Computed values

| compound | case | method | remark | result |
|---|---|---|---|---|
| α-AlF3(01-12) (CN = 5 site) | reaction AlCl2* + F* + HCl(g) → AlCl3* + HF(g) at a top Al atom (originally bonded to 5 F), 1.92 nm^2 surface supercell | RPBE//r2SCAN+rVV10 | not checked against measurements; a state may be metastable | ligand uptake energy (negative = exothermic) 0.68 eV |
| the aqueous cleavage of the Ga-N bond of Ga(OH)2(H2O)-NHGa(OH)2(H2O) (a cluster model of GaN) by HF | 3 further explicit waters, etchant at 1 mol/L, a path on which the metal first binds the new group | ωB97M-V/C-PCM//B3LYP-D4 | this method missed its lab check; the change with temperature is unreliable; the metal has fewer neighbors than in many solids, so may react far more easily than its film; the metal may hold too few waters; ωB97M-V's barriers on metals are below measured ones; forms with a further bridge, which can be much lower, were left out | log10 of the per-bond transition state theory rate in s⁻¹ at 80 °C in 1 M etchant 7.5 |
| β-Si3N4(0001) surface terminated with 6.0 OH nm⁻² and 6.0 NH nm⁻² | reaction O-[C3H9Si]* + MoO2Cl2 → O-MoOCl2(O[C3H9Si])* at a full inhibitor layer of (dimethylamino)trimethylsilane (bound by SiMe3(NMe2) + H* → SiC3H9* + C2H7N; 2.0 per nm²), 10 Pa gas pressure, 1.50 nm² cell | transition-state theory on HSE06-D3(BJ)//r2SCAN+rVV10 | not checked against measurements; the slab has a lower form; with estimated vibrations | log10 of the site-normalised net rate (s⁻¹) at 250 °C, parallel reactions not considered -22.0; log10 of the site-normalised net rate (s⁻¹) at 400 °C, parallel reactions not considered -17.2; log10 of the site-normalised net rate (s⁻¹) at 550 °C, parallel reactions not considered -14.1 |
| reactant complex of the gas-phase ligand exchange Mo(CH2CHCH2)Cp(CO)2 + AlH3 → MoH(CH2CHCH2)(CO)2 + AlH2Cp | spin singlet | PW6B95-D3(BJ)//ωB97X-D3(BJ) | not checked against measurements | enthalpy change from the free reactants at 298 K -59.5 kJ/mol |
| gas-phase reaction TaF4(NCO) → TaF4 + NCO | - | a collision-limit estimate on ωB97M(2)//PBE0-D3(BJ) | not checked against measurements | upper limit of log10 k∞ (k∞ in s⁻¹) at 200 °C -30.2; upper limit of log10 k∞ (k∞ in s⁻¹) at 300 °C -21.7; upper limit of log10 k∞ (k∞ in s⁻¹) at 400 °C -15.6 |
| fcc Ir Σ9 (221)[1-10] symmetrical tilt grain boundary with B impurity | one Ir atom replaced by solute per 0.89 nm² of GB, 0.9 Å from the boundary plane | r2SCAN | this method missed its lab check; the solute relaxes over 1 Å off that site | E_seg vs. interstitial solute in bulk Ir (E_seg < 0: segregation favored) -0.10 eV |
| pair of bare Mo(110) and, as its reference, amorphous SiO2 with 4.1 OH/nm² | initial uptake of MoCl5 after the inhibitor trichloro(propyl)silane (100 Pa; a full layer wherever it stays), precursor supplied at 10 Pa | transition-state theory on optB88-vdW//r2SCAN+rVV10 (no better than guessing on published processes) | r2SCAN+rVV10 missed its lab check on sticking probabilities; first steps on ideal surfaces, not a film's selectivity; one patch of a glass that a learned potential made; the slab has a lower form; this approach missed its lab check on selectivity; uptake on Mo(110) is rough; uptake on SiO2 may be too low | log10 of the uptake rate ratio of Mo(110) to SiO2 at 400 °C -2.5 |
| an antiparallel bilayer of HfS2 in AbC AcB stacking | sites lettered from the bottom, anions in capitals | rev-vdW-DF2 with spin-orbit coupling | not checked against measurements | absolute Γ-point VBM position (referenced to the vacuum above) -6.387 eV; contribution of layer 1 from the bottom to the valence band maximum 73 %; contribution of layer 2 from the bottom to the valence band maximum 27 %; conduction band edge at M with respect to the vacuum level above the slab -5.351 eV; proportion of the conduction-band-edge state localised in layer 1 from the bottom 12 %; proportion of the conduction-band-edge state localised in layer 2 from the bottom 88 % |
| free pair of neutral krypton and lutetium atoms | lowest potential curve found, separated-atom asymptote set to zero | scalar-relativistic MP2 | not checked against measurements | energy relative to the separated atoms at R = 2 Å 5.179 eV; energy relative to the separated atoms at R = 2.2 Å 2.635 eV; energy relative to the separated atoms at R = 2.4 Å 1.450 eV; energy relative to the separated atoms at R = 2.6 Å 0.882 eV; energy relative to the separated atoms at R = 2.8 Å 0.460 eV; energy relative to the separated atoms at R = 3.75 Å 0.033 eV |
| lanthanum-doped wurtzite GaN (8.33% of cation sites) | (0001) thin film under +1% biaxial strain, one quasirandom Ga44La4N48 supercell | PBEsol | not checked against measurements | electromechanical coupling coefficient k_t² 3.0 % |
| Mo_5/1T-SnS2 (monolayer) | most favorable lying-down configuration | r2SCAN+rVV10 | the flat form isn't level | d_min(Mo-Mo) in the cluster 2.25 angstrom; shortest distance to a surface S atom 2.30 angstrom; sum of the Bader charges of the cluster atoms 2.94 e; cluster-projected net spin moment, Hirshfeld scheme 0.0 Bohr magnetons; cluster–support adhesion energy, E_adh (gas-phase cluster fixed in the adsorbed geometry as reference, positive for binding) 9.46 eV |
| dissociation of adsorbed CHCC into adsorbed CH and C2 on the Al-terminated Al3Ta(110) surface | - | harmonic transition-state theory on optB88-vdW//rev-vdW-DF2 | the same calculation in rev-vdW-DF2 missed its lab check on barriers | 200 °C forward rate constant, log10(k/s⁻¹) -7.2; 300 °C forward rate constant, log10(k/s⁻¹) -3.6; 400 °C forward rate constant, log10(k/s⁻¹) -1.1; log10 of the reverse reaction rate per site in s⁻¹ at unit coverages and 300 °C 6.8 |